Simulation summary

## tetragonal WCaBa2O6 (I4/m)
r2SCAN results
electrons per atom (filled shells, Ba 5p): 5.9
band centre from the valence band top (filled shells, Ba 5p): -10.64 eV
electrons per atom (filled shells, W 5d): 3.1
band centre from the valence band top (filled shells, W 5d): -3.78 eV
electrons per atom (filled shells, O 2p): 5.1
band centre from the valence band top (filled shells, O 2p): -1.75 eV

## monoclinic Ga2Zn5Ti4 (P2/m)
r2SCAN results
electrons per atom (filled shells, Ga 4p): 2.7
band centre from the Fermi level (filled shells, Ga 4p): -3.59 eV

## tetragonal Ga5TiSc4 (P4/mmm)
r2SCAN results
electrons per atom (filled shells, Sc 3d): 1.9
band centre from the Fermi level (filled shells, Sc 3d): -2.06 eV
electrons per atom (filled shells, Ti 3d): 3.0
band centre from the Fermi level (filled shells, Ti 3d): -1.69 eV
electrons per atom (filled shells, Ga 4s): 1.2
band centre from the Fermi level (filled shells, Ga 4s): -6.91 eV

## monoclinic SnCaSiS4 (P21/m)
r2SCAN+rVV10 results
electrons per atom (filled shells, Sn 5s): 1.9
band centre from the valence band top (filled shells, Sn 5s): -4.99 eV
electrons per atom (filled shells, Sn 5p): 1.5
electrons per atom (filled shells, Si 3p): 2.3
electrons per atom (filled shells, S 3p): 4.8
band centre from the valence band top (filled shells, S 3p): -2.26 eV

## orthorhombic Al2La5Te2 (Cmce)
r2SCAN+rVV10 results
electrons per atom (filled shells, Te 5s): 1.6
band centre from the Fermi level (filled shells, Te 5s): -11.97 eV
electrons per atom (filled shells, Te 5p): 4.4
band centre from the Fermi level (filled shells, Te 5p): -3.76 eV

## RbTlB2Cl8 (P-3)
r2SCAN+rVV10 results
electrons per atom (filled shells, Cl 3p): 5.3
band centre from the valence band top (filled shells, Cl 3p): -1.61 eV

## tetragonal In4Zn3AgBa2 (P-4m2)
r2SCAN results
electrons per atom (filled shells, In 5s): 1.5
band centre from the Fermi level (filled shells, In 5s): -5.33 eV
electrons per atom (filled shells, In 5p): 2.9
band centre from the Fermi level (filled shells, In 5p): -2.11 eV

## Cr2FeGe (Ama2)
r2SCAN results
electrons per atom (filled shells, Ge 4p): 3.3
band centre from the Fermi level (filled shells, Ge 4p): -4.16 eV

## BiCrHfO6 (P42nm)
r2SCAN+U results
electrons per atom (filled shells, Hf 5d): 1.6
band centre from the valence band top (filled shells, Hf 5d): -3.87 eV
electrons per atom (filled shells, O 2p): 5.0
band centre from the valence band top (filled shells, O 2p): -2.98 eV

## monoclinic SnNiCu2Se4 (C2)
r2SCAN results
electrons per atom (filled shells, Sn 5p): 2.0
electrons per atom (filled shells, Se 4p): 4.7
band centre from the Fermi level (filled shells, Se 4p): -3.90 eV

## tetragonal Ir5NbMg2B2 (P4/mbm)
r2SCAN results
electrons per atom (filled shells, Nb 4d): 4.2
band centre from the Fermi level (filled shells, Nb 4d): -3.65 eV
electrons per atom (filled shells, Ir 5d): 8.0
band centre from the Fermi level (filled shells, Ir 5d): -3.61 eV
electrons per atom (filled shells, B 2p): 2.7
band centre from the Fermi level (filled shells, B 2p): -5.54 eV

## orthorhombic GaSr2Si3 (Fmmm)
r2SCAN results
electrons per atom (filled shells, Ga 4s): 1.1
band centre from the Fermi level (filled shells, Ga 4s): -7.89 eV
electrons per atom (filled shells, Ga 4p): 2.7
band centre from the Fermi level (filled shells, Ga 4p): -3.43 eV
electrons per atom (filled shells, Si 3p): 3.3
band centre from the Fermi level (filled shells, Si 3p): -3.76 eV

## Cr3MnIr12 (P4/mmm)
r2SCAN results
electrons per atom (filled shells, Cr 3d): 5.0
band centre from the Fermi level (filled shells, Cr 3d): -2.50 eV
electrons per atom (filled shells, Mn 3d): 5.6
band centre from the Fermi level (filled shells, Mn 3d): -3.07 eV
electrons per atom (filled shells, Ir 5d): 7.8
band centre from the Fermi level (filled shells, Ir 5d): -3.72 eV

## hexagonal In3AgPd2Y3 (P-62m)
r2SCAN results
electrons per atom (filled shells, In 5s): 1.2
band centre from the Fermi level (filled shells, In 5s): -5.80 eV
electrons per atom (filled shells, In 5p): 2.4
band centre from the Fermi level (filled shells, In 5p): -2.29 eV

## orthorhombic InZnON (Pmc21)
r2SCAN results
electrons per atom (filled shells, Zn 3d): 10
band centre from the valence band top (filled shells, Zn 3d): -5.07 eV
electrons per atom (filled shells, In 5s): 0.7
band centre from the valence band top (filled shells, In 5s): -5.47 eV
electrons per atom (filled shells, In 5p): 0.9
band centre from the valence band top (filled shells, In 5p): -3.42 eV

## orthorhombic V4SiC2 (Cmcm)
r2SCAN results
electrons per atom (filled shells, V 3d): 3.9
band centre from the Fermi level (filled shells, V 3d): -2.74 eV
electrons per atom (filled shells, Si 3p): 3.0
band centre from the Fermi level (filled shells, Si 3p): -3.91 eV
electrons per atom (filled shells, C 2p): 3.3
band centre from the Fermi level (filled shells, C 2p): -4.51 eV

## cubic Ir4Ba3Ge4 (I-43m)
r2SCAN results
electrons per atom (filled shells, Ge 4p): 3.1
band centre from the Fermi level (filled shells, Ge 4p): -3.06 eV

## monoclinic Ag2Pt(NH3)4(C2O4)2 (P21/c)
r2SCAN+rVV10 results
electrons per atom (filled shells, Ag 4d): 9.8
band centre from the valence band top (filled shells, Ag 4d): -2.88 eV
electrons per atom (filled shells, Pt 5d): 8.4
band centre from the valence band top (filled shells, Pt 5d): -2.22 eV
electrons per atom (filled shells, C 2p): 1.5
band centre from the valence band top (filled shells, C 2p): -7.19 eV

## rhombohedral AuY8Se4S3 (R-3m)
r2SCAN results
electrons per atom (filled shells, Y 4d): 2.2
electrons per atom (filled shells, Au 5d): 9.4
band centre from the Fermi level (filled shells, Au 5d): -5.55 eV
electrons per atom (filled shells, Se 4p): 4.6
band centre from the Fermi level (filled shells, Se 4p): -4.92 eV
electrons per atom (filled shells, S 3p): 4.6

## monoclinic PaAc3Sr2N6 (C2/m)
r2SCAN results
electrons per atom (filled shells, Pa 5f): 1.5
band centre from the valence band top (filled shells, Pa 5f): -1.08 eV
electrons per atom (filled shells, N 2p): 4.1
band centre from the valence band top (filled shells, N 2p): -1.38 eV

## cubic MnCd3S4 (P-43m)
r2SCAN+rVV10 results
electrons per atom (filled shells, Cd 4d): 10
band centre from the valence band top (filled shells, Cd 4d): -7.93 eV
electrons per atom (filled shells, Mn 3d): 5.3
band centre from the valence band top (filled shells, Mn 3d): -2.30 eV
electrons per atom (filled shells, S 3p): 5.2
band centre from the valence band top (filled shells, S 3p): -2.52 eV

## tetragonal Ga2ZnCuBa (I-4m2)
r2SCAN results
electrons per atom (filled shells, Ba 5p): 6.0
band centre from the Fermi level (filled shells, Ba 5p): -13.29 eV
electrons per atom (filled shells, Cu 3d): 9.7
band centre from the Fermi level (filled shells, Cu 3d): -2.92 eV
electrons per atom (filled shells, Zn 3d): 10
band centre from the Fermi level (filled shells, Zn 3d): -7.39 eV

## orthorhombic In6LaBa (Pmm2)
r2SCAN results
electrons per atom (filled shells, In 5s): 1.2
band centre from the Fermi level (filled shells, In 5s): -5.15 eV
electrons per atom (filled shells, In 5p): 2.0
band centre from the Fermi level (filled shells, In 5p): -2.72 eV

## tetragonal Ni2Zr9P4 (P4/mbm)
r2SCAN results
electrons per atom (filled shells, Zr 4d): 3.1
band centre from the Fermi level (filled shells, Zr 4d): -1.89 eV
electrons per atom (filled shells, Ni 3d): 8.8
band centre from the Fermi level (filled shells, Ni 3d): -2.29 eV
electrons per atom (filled shells, P 3p): 3.8
band centre from the Fermi level (filled shells, P 3p): -4.16 eV